Computed values

formula	symmetry	case	theory	remark	result
Sc<sub>2</sub>SiSe	#63	(010)-oriented surface, 10.4 Å thick film	HSE06 hybrid DFT	-	computed band gap 0.00 eV
La5FeAg2	Pbam	(100) surface, 9.1 Å film	DFT (PBEsol)	-	surface energy 0.70 J/m2
diyttrium tritelluride	#70	(001)-oriented surface, 6.4 Å thick film	DFT (PBEsol)	-	ionization energy 4.70 eV
CoPdNi<sub>2</sub>	#156	-	EAM (force field)	without LO-TO splitting	top optical phonon 291 cm-1
Ti<sub>4</sub>RuAg	#123	(110)-oriented surface, 4.2 Å thick film	r2SCAN meta-GGA	-	surface energy 2.07 J/m2
TaPd<sub>6</sub>Bi	#123	neutral palladium antisite on the bismuth site, 32 atoms per supercell	optB88-vdW	-	density of states within about 0.4 eV of the Fermi level 0.471 states/eV per atom
C15 YbFe2	Fd-3m	Zn substituting for Fe, 1 in 16	PBEsol+SOC	4f moments left out	density of states within about 0.4 eV of the Fermi level 1.095 states/eV per atom; net spin moment of the cell 24.17 μB; largest spin moment on one atom 1.837 μB; largest orbital moment on one atom, in size 0.045 μB
CaPd<sub>7</sub>	#225	neutral vacant palladium site (next to 2 Ca and 10 Pd), 32 atoms per supercell	r2SCAN meta-GGA	-	mean outward shift of the defect site's first shell of neighbours -0.040 Å; largest shift of a host atom 0.263 Å
SrLaCuSe<sub>3</sub>	#11	-	optB88-vdW	doubtful: it includes the strain energy of another functional's geometry	energy of formation -1.69 eV/atom
NbVRu2	P4/mmm	(110) surface, 8.2 Å film	DFT (PBEsol)	-	density of states within about 0.2 eV of the Fermi level 1.069 states/eV per atom
Co2Ga2Sn	P-3m1	(0001) surface, 4.9 Å film	DFT-LDA	doubtful: it includes the strain energy of another functional's geometry	surface energy 1.66 J/m2
AsS	C2/m	neutral S vacancy, 36-atom cell	r2SCAN+D3(BJ)	doubtful: it relaxed to a cell whose proportions differ from the given one's by over 8%	density of states within about 0.4 eV of the Fermi level 0.120 states/eV per atom
Mg<sub>4</sub>MnPd<sub>5</sub>	#123	(110)-oriented surface, 4.3 Å thick film	HSE12s	not the ground state	spin polarisation near the Fermi level -6.07 %; largest spin moment on one atom 4.633 μB
TiV3	Cmcm	(110) surface, 9.9 Å film	DFT-LDA	doubtful: it includes the strain energy of another functional's geometry	surface energy 2.46 J/m2
SnTaNbO<sub>6</sub>	#8	(010)-oriented surface, 7.7 Å thick film	mBEEF	-	ionization energy 6.64 eV
Cd<sub>2</sub>Hg<sub>2</sub>ZnS<sub>5</sub>	#119	-	HSE06 hybrid DFT	-	computed smallest direct gap 1.474 eV
CaTaNO₂	I4/mcm, #140	tungsten atom occupying a tantalum lattice site, sublattice concentration 1/8	DD-r2SCANH	-	computed gap between filled and empty levels 0.000 eV
Nb<sub>4</sub>SiBi<sub>2</sub>	#140	(101)-oriented surface, 11.1 Å thick film	rev-vdW-DF2	doubtful: it includes the strain energy of another functional's geometry	surface energy 1.71 J/m2
MgCd<sub>7</sub>Ga	#42	-	HISS	-	volume 21.4 Å³/atom
ZrTeS<sub>4</sub>	-	neutral tellurium antisite on the zirconium site in a sheet, 36 atoms per supercell	DFT (PBEsol)	-	electron affinity 4.76 eV
CaRh<sub>6</sub>As<sub>4</sub>	#187	arsenic-site phosphorus (9-fold site), 1 out of 12	HSE06 hybrid DFT	-	substitution energy -0.63 eV
hexagonal yttrium sesquioxide	#164	oxygen-site hydrogen (6-fold site), 3.7% H-doped	DFT (PBEsol)	-	net spin moment of the cell 0.926 μB; largest spin moment on one atom 0.085 μB
SnPtS<sub>2</sub>Te<sub>2</sub>	#44	(110)-oriented surface, 10.8 Å thick film	N12	doubtful: it includes the strain energy of another functional's geometry	surface energy 0.35 J/m2
CaRhNiSi<sub>2</sub>	#119	(100)-oriented surface, 5.9 Å thick film	r2SCAN meta-GGA	-	surface energy 1.56 J/m2
LaMnIn5	P4/mmm	-	rMS-RPBEl	-	computed band gap 0.00 eV
HfTa<sub>4</sub>Ti<sub>3</sub>Si<sub>4</sub>	#38	-	r2SCAN meta-GGA	-	bulk modulus 186 GPa
TaNb<sub>2</sub>VC<sub>2</sub>	#156	(11-20)-oriented surface, 4.6 Å thick film	r2SCAN+SOC	doubtful	work function 3.40 eV
TaMnFeSn	#216	neutral vacant manganese site, supercell size: 32 atoms, reference: pure elements	MACE-MPA-0+D3(BJ) (machine-learned potential)	doubtful: the cells may differ in a second way, such as a distortion that only some of them made, so their differences needn't come from the stated change	defect formation energy 0.41 eV
B1 zirconium(III) nitride	-	(001)-oriented surface, 9.1 Å thick film	r2SCAN+SOC	-	surface energy 1.63 J/m2
Pt<sub>8</sub>CuAg<sub>3</sub>	#115	-	HSE06 hybrid DFT	doubtful: it includes the strain energy of another functional's geometry	energy of formation 0.00 eV/atom
NiV2S4	P-1	Cd substituting for V, 1 in 10	r2SCAN+SOC	-	density of states within about 0.4 eV of the Fermi level 0.660 states/eV per atom
CdGa<sub>2</sub>GeO<sub>6</sub>	#15	(001)-oriented surface, 5.2 Å thick film	HSE06 hybrid DFT	-	electron affinity 4.52 eV